[r2SCAN meta-GGA] rhombohedral LN (space group R3c), Cr substituting for Nb (Cr_Nb): minimum Cr–O interatomic distance in charge state +1 = 1.66 angstrom, off-centre displacement of the Cr atom at charge +1 = 0.07 angstrom, minimum Cr–O interatomic distance in charge state 0 = 1.66 angstrom, off-centre displacement of the Cr atom at charge 0 = 0.05 angstrom, minimum Cr–O interatomic distance in charge state -2 = 1.95 angstrom, off-centre displacement of the Cr atom at charge -2 = 0.12 angstrom
[HSE06 hybrid DFT] tetragonal perovskite BTO, Cr substituting for Ba (Cr_Ba) (remark: the perfect host is probably unstable at 0 K): minimum Cr–O interatomic distance in charge state +4 = 1.51 angstrom, off-centre displacement of the Cr atom at charge +4 = 1.25 angstrom, minimum Cr–O interatomic distance in charge state +3 = 1.51 angstrom, off-centre displacement of the Cr atom at charge +3 = 1.23 angstrom, minimum Cr–O interatomic distance in charge state +1 = 1.85 angstrom, off-centre displacement of the Cr atom at charge +1 = 1.21 angstrom